Calculated properties

La2SbTe (R-3m) by r²SCAN+rVV10 → shear modulus 31.6 GPa, Young's modulus 80.4 GPa, Poisson ratio 0.27, density 6.38 g/cm³, hydrostatic bulk modulus 58.7 GPa, universal anisotropy index 2.3
Au6GaSn (R-3) by DFT (r2SCAN) → shear modulus 17.9 GPa, Young's modulus 50.8 GPa, Poisson ratio 0.42, density 15.2 g/cm³, hydrostatic bulk modulus 102 GPa, universal anisotropy index 0.61
BaMg4Ga (Pmma) by DFT (r2SCAN) → shear modulus 19.9 GPa, Young's modulus 48.9 GPa, Poisson ratio 0.23, density 3.08 g/cm³, hydrostatic bulk modulus 29.3 GPa, universal anisotropy index 1.4
TiTaC (C2/m) by DFT (r2SCAN) → shear modulus 123 GPa, Young's modulus 308 GPa, Poisson ratio 0.25, density 9.95 g/cm³, hydrostatic bulk modulus 208 GPa, universal anisotropy index 2.0
Li6Ho(BO3)3 (P2_1/c) by DFT (r2SCAN) → shear modulus 44.5 GPa, Young's modulus 114 GPa, Poisson ratio 0.28, density 3.43 g/cm³, hydrostatic bulk modulus 85.5 GPa, universal anisotropy index 0.34
ZrTe2S (P21/m) by r²SCAN+rVV10 → shear modulus 15.6 GPa, Young's modulus 39.0 GPa, Poisson ratio 0.25, density 5.72 g/cm³, hydrostatic bulk modulus 24.6 GPa, universal anisotropy index 1.4
stibioclaudetite (SbAsO3) by r²SCAN+rVV10 → shear modulus 19.0 GPa, Young's modulus 45.2 GPa, Poisson ratio 0.19, density 5.12 g/cm³, hydrostatic bulk modulus 24.3 GPa, universal anisotropy index 0.39
Y2CuSi (P2_1/m) by DFT (r2SCAN) → shear modulus 45.9 GPa, Young's modulus 116 GPa, Poisson ratio 0.26, density 5.08 g/cm³, hydrostatic bulk modulus 78.9 GPa, universal anisotropy index 0.40
Ba2RhIrGe2 (P-4m2) by r²SCAN+rVV10 → shear modulus 21.7 GPa, Young's modulus 53.5 GPa, Poisson ratio 0.23, density 7.01 g/cm³, hydrostatic bulk modulus 25.0 GPa, universal anisotropy index 4.7
WMo2 (P-3m1) by DFT (r2SCAN) → shear modulus 138 GPa, Young's modulus 358 GPa, Poisson ratio 0.29, density 13.2 g/cm³, hydrostatic bulk modulus 289 GPa, universal anisotropy index 0.15
Ca3Y2Mg4 (P-3m1) by DFT (r2SCAN) → shear modulus 18.1 GPa, Young's modulus 45.6 GPa, Poisson ratio 0.26, density 2.38 g/cm³, hydrostatic bulk modulus 31.7 GPa, universal anisotropy index 2.4
Co2AlB2 (Cmmm) by DFT (r2SCAN) → shear modulus 118 GPa, Young's modulus 303 GPa, Poisson ratio 0.28, density 6.25 g/cm³, hydrostatic bulk modulus 227 GPa, universal anisotropy index 0.30